ordered AlSe$_{0.5}$S$_{0.5}$ (R3m) by r²SCAN+rVV10 => calculated E$_{g}$^dir 2.786 eV
ordered InGa$_{0.5}$Al$_{0.5}$O$_{3}$ (Cm) by PBE0@PBE => calculated E$_{g}$^dir 4.095 eV
TiSi$_{3}$C$_{4}$ (P3m1), (0001)-plane biaxial strain: +1.6% by PBEsol => calculated E$_{g}$^dir 1.414 eV
SiC$_{3}$ (Pmm2) by PBE+D3(BJ) => calculated E$_{g}$^dir 1.119 eV
GeSb2S4 (R3m), at 6 GPa by vdW-DF-C09 (remark: doubtful: the gap is so narrow that the bands may be crossed or inverted) => calculated E$_{g}$^dir 0.104 eV
LiAg3O2 (Ibam) by WC => calculated E$_{g}$^dir 0.805 eV
Na$_{5}$LiS$_{6}$ (Amm2) by r2SCAN => calculated E$_{g}$^dir 2.063 eV
HfSiO4 (I41/amd) by HSE03 => calculated E$_{g}$^dir 7.357 eV
Hf3N4 (I-43d) by PBE0 => calculated E$_{g}$^dir 3.698 eV; vs measured: Hf3N4 (cubic Th3P4 type, I-43d): band gap 1.8 eV (nearly direct; spectroscopy combined with theory, soft X-ray spectroscopy)
H$_{2}$SeO$_{3}$ (P1) by PBE0@PBE => calculated E$_{g}$^dir 6.995 eV
ordered Ge$_{0.5}$Si$_{0.5}$C (P-6m2) by PBE+D2 => calculated E$_{g}$^dir 1.478 eV
Hf2TiS6 (P-3m1) by PBE+D3(BJ) => calculated E$_{g}$^dir 0.401 eV